SeS2 (selenium disulphide) (C2), +1% biaxial strain parallel to (010) | GW (G0W0@PBE) | calculated E_gap: 2.03 eV
SiSn (P3m1), at 4 gigapascals | DFT-r2SCAN | mean density of states in a window of roughly ±0.2 eV centred on E_F: 0.117 states/eV per atom
hafnium zirconium molybdenum nitride (HfZrMo4N6) (P312) | DFT-r2SCAN | mean density of states in a window of roughly ±0.4 eV centred on E_F: 0.299 states/eV per atom
SeSn4Te3 (P4/mmm), cell parameters taken from Pb4SeTe3 | DFT-PBEsol | mean nearest-neighbour (NN) spacing: 3.132 Å | Sn-site bond length averaged over the 6 nearest neighbours: 3.184 Å
zinc blende zirconium(IV) carbide (F-43m) | PET-OMat-S (machine-learned potential) | incompressibility: 134 GPa; vs experimental value: ZrC (Fm-3m): bulk modulus 209 GPa (ultrasonic)
Mo2Se3Te (P3m1), +0.75% [0001] uniaxial strain | PBE+D3(BJ) (remark: doubtful) | mean electronic dielectric constant ε_∞: 15.41 | long-wavelength index of refraction (isotropic average): 3.925
beta-trisilicon tetranitride | rSCAN | calculated E_gap: 4.99 eV; vs experimental value: Si3N4 (amorphous): band gap 5.0 eV (298 K)
Cu2FP (R-3m), at 2 gigapascals | DFT-PBEsol | volume: 11.9 A^3/atom
TiNbWC3 (P3m1) | MACE-MPA-0 (machine-learned potential) (remark: without LO-TO splitting) | ω_max(Γ): 635 cm^-1
tin phosphide (Sn3P4) (P63/m) | DFT (LDA) (remark: without LO-TO splitting) | ω_max(Γ): 379 cm^-1
Sc2Ge2Te5 (P-3m1), +2.4% biaxial strain in the (0001) plane | rev-vdW-DF2 | volume: 29.4 A^3/atom
Sc-Ag-Cd-Al compound ScAgCdAl (F-43m) | DFT-PBEsol | theoretical density: 6.616 g cm⁻³ | mean nearest-neighbour (NN) spacing: 2.877 Å | lattice parameter a: 6.645 Å | Ag-site bond length averaged over the 8 nearest neighbours: 2.877 Å